According to r²SCAN, HoY3N4 (space group Pm-3m) has a formation energy of -1.98 eV per atom.